DFT results

formula	symmetry	method	remark	highest Γ-point phonon frequency [1/cm]
Mg2CdZnS4	P-4m2	DFT-PBEsol	without LO-TO splitting	400